{"compound": "TlK₂SbCl₆", "space_group": "R3", "system": "neutral K vacancy (site 1 of 2), 30-atom cell", "method": "HSE12s", "calculated widest gap near the Fermi level [eV]": 2.435, "calculated gap between filled and empty levels [eV]": 0.000}
{"compound": "Pb₈S₅SeTe₂", "space_group": "P2/m", "system": "neutral Pb vacancy (next to 3 S, 2 Se and 1 Te), 32-atom cell, from the pure elements", "method": "vdW-DF", "remark": "doubtful: it includes the strain energy of another functional's geometry", "formation energy [eV]": 2.6}
{"compound": "K₃Ta₂PbO₉ (potassium tantalum lead oxide)", "space_group": "P3̄m1", "system": "neutral O vacancy (next to 2 Ta), 30-atom cell", "method": "DFT (r2SCAN)", "mean outward shift of the defect site's first shell of neighbours [Å]": 0.253, "largest shift of a host atom [Å]": 0.253}
{"compound": "Y5RuIr4", "space_group": "P4/mmm", "system": "(110) surface, 4.8 Å film", "method": "HSE12s", "work function [eV]": 3.2}
{"compound": "CaMg6Cu6", "space_group": "C2/m", "system": "neutral Cu vacancy (site 1 of 2), 26-atom cell", "method": "DFT (PBEsol)", "density of states within about 0.4 eV of the Fermi level [states/eV per atom]": 0.413}
{"compound": "MoCo₅ intermetallic", "space_group": "P6̄2m", "method": "DFT (r2SCAN)", "remark": "doubtful", "lattice constant a [Å]": 4.374, "lattice constant c [Å]": 4.100}
{"compound": "Y₄As₃Sb", "space_group": "Cmmm", "system": "neutral As vacancy (site 1 of 2), 32-atom cell, from the pure elements", "method": "PET-OMAD-S (machine-learned potential)", "formation energy [eV]": 3.6}
{"compound": "Ta₄Nb₄Ru intermetallic", "space_group": "I4/mmm", "method": "PET-OMat-S (machine-learned potential)", "elastic constant C44 [GPa]": 35.24, "highest zone-centre vibration of the computed cell [cm⁻¹]": 210.5, "energy of mixing from Ta8Ru and Nb8Ru in the I4/mmm structure [meV/atom]": 23.74, "Poisson's ratio (Hill average)": 0.396, "longitudinal speed of sound in a polycrystal [km/s]": 4.502, "transverse speed of sound in a polycrystal [km/s]": 1.867}